Computed values

## Hg5Se4Te (No. 160)
r2SCAN results
theoretical density: 7.789 g cm⁻³
average distance from each atom to its closest neighbor: 2.693 Å
lattice parameter along the a axis: 4.436 Å
unit-cell edge length c: 54.30 Å
mean bond length between the Hg site and its 4 nearest neighbours: 2.717 Å

## Ba3SnO4 (Amm2)
r2SCAN results
directionally averaged hole effective mass (harmonic mean): 0.735 mₑ
median photon energy of the optical transitions: 7.114 eV

## AgCrP2S6 (No. 13), uniaxially strained by +1.2% along [001]
rev-vdW-DF2 results
remark: not the ground state
average electron effective mass: 1.49 mₑ

## Nb2CSe2 (No. 166), +1% biaxial strain parallel to (0001)
rev-vdW-DF2 results
remark: doubtful: the average over energy may be far from the value at the Fermi level itself, and can even change the other way
DOS near E_F (about ±0.2 eV): 0.238 states/eV per atom

## rhodium gallium arsenide Rh5GaAs (No. 123)
rVV10 results
formation enthalpy: -0.21 eV per atom

## Mn-Fe-Co compound MnFe2Co (No. 139)
r2SCAN-L results
magnetic moment per atom: 1.27 μB per atom

## BSiSbN4 (No. 146)
WC results
calculated minimum direct energy gap: 2.955 eV

## PBr2 (No. 2)
rev-vdW-DF2 results
formation enthalpy: -0.51 eV per atom

## Ga2SbAs (No. 1), Cm site ordering, fraction of unlike pairs = 58%
r2SCAN results
theoretical density: 5.421 g cm⁻³
average distance from each atom to its closest neighbor: 2.514 Å

## Pt-Ni-Cu-Al compound PtNiCu3Al5 (No. 99)
MACE-MPA-0 (machine-learned potential) results
bulk modulus: 144 GPa

## gallium aluminum phosphide Ga4AlP5 (No. 119)
TASK results
energy at which optical absorption first reaches 10 per micrometre: 3.684 eV
power reflection coefficient at 589 nm: 24.55 %
optical constant n at 589 nm: 2.964
extinction coefficient κ (λ = 589 nm): 0.000
extinction coefficient κ (λ = 193 nm): 2.841

## SiSn (Pnnm)
PBEsol results
average volume per atom: 26.7 Å³/atom

## Ru-Zn compound RuZn7 (No. 225)
PET-OMat-S (machine-learned potential) results
formation enthalpy: -0.09 eV per atom

## NaMg2AlSeS3 (No. 8), -2% biaxial strain parallel to (010)
mTASK results
calculated band gap: 5.86 eV

## MgIn2SiN4 (No. 121)
r2SCAN results
average volume per atom: 12.9 Å³/atom

## lanthanum gold sulfide LaAuS2 (No. 7)
HSE06 results
remark: doubtful
formation enthalpy: -1.53 eV per atom

## BaSrTe2O8 (No. 164)
PBEsol results
remark: without LO-TO splitting
ω_max(Γ): 823 cm-1

## Cd3Hg3Se5Te (P3m1)
r2SCAN results
lowest zone-center optical phonon frequency (negative if imaginary): 15.13 cm-1

## AgCu2PTe4 (No. 121)
PBEsol results
elastic stiffness constant C44: 27.85 GPa
Poisson's ratio ν_H in the Hill approximation: 0.345
longitudinal sound speed in the polycrystalline material: 3.739 km/s
v_t (polycrystal): 1.821 km/s
θ_D^el: 204.8 K

## Fe-Ni-Cd-Ga compound Fe4Ni2CdGa (No. 115)
r2SCAN results
average volume per atom: 12.6 Å³/atom

## In5AsAlP7 (No. 160), -2% biaxial strain parallel to (0001)
PET-OMat-S (machine-learned potential) results
strain energy per atom: 8.437 meV atom⁻¹
average in-plane stress (tensile positive): -2.718 GPa

## gray Se, +3% [11-20]/[0001] shear strain
mBJ results
remark: doubtful: the result may owe much to the strain of another method's geometry
energy at which optical absorption first reaches 10 per micrometre: 2.621 eV

## gallium aluminum arsenide Ga5Al3As8 (No. 160), R3m site ordering, fraction of unlike pairs = 25%
MS0 results
remark: doubtful: it includes the strain energy of another functional's geometry
formation enthalpy: -0.47 eV per atom

## Ba-Sr-Mg compound BaSr4Mg4 (No. 139)
WC results
remark: doubtful: it includes the strain energy of another functional's geometry
formation enthalpy: -0.03 eV per atom